{"compound": "Zr2NiAl3", "space_group": "R-3m", "system": "(02-21) surface plane, NM calculation", "method": "PBEsol", "work function [eV]": 4.0}
{"compound": "Ru4Pt3", "space_group": "I4/mmm", "system": "(0 0 1) surface plane", "method": "r2SCAN", "work function [eV]": 5.3}
{"compound": "chalcopyrite MgSnP2", "method": "r2SCAN", "bulk modulus [GPa]": 63}
{"compound": "HgCd2Te3", "space_group": "Cc", "method": "HSE06", "calculated band gap [eV]": 0.9}
{"compound": "RuSi4P4", "space_group": "P1", "method": "r2SCAN", "density [g/cm³]": 3.70, "energy above competing phases [meV/atom]": -76, "cohesive energy [eV/atom]": 4.69}
{"compound": "Mg2MnWO6", "space_group": "R3", "method": "r2SCAN+U", "bulk modulus [GPa]": 148}
{"compound": "PbAs2O6", "space_group": "P-31m", "method": "r2SCAN", "bulk modulus [GPa]": 130}
{"compound": "LuCoGa5", "space_group": "P4/mmm", "method": "r2SCAN", "shear modulus [GPa]": 61.1, "Young's modulus [GPa]": 153}
{"compound": "potassium metaarsenite (KAsO2)", "space_group": "Cc", "method": "AFQMC on cohesion (against r2SCAN)", "correction by AFQMC to the cohesive energy [eV per atom]": 0.03}
{"compound": "Ca3Ge", "space_group": "Pm-3m", "method": "r2SCAN", "shear modulus [GPa]": 33, "Young's modulus [GPa]": 75}
{"compound": "Ba2ZnSe3", "space_group": "Pnma", "system": "(1 1 0) surface plane", "method": "r2SCAN+rVV10", "surface energy [J/m²]": 0.6}
{"compound": "ZnAlON", "space_group": "Pmc21", "system": "(0 1 0) surface plane", "method": "r2SCAN", "surface energy [J/m²]": 1.8}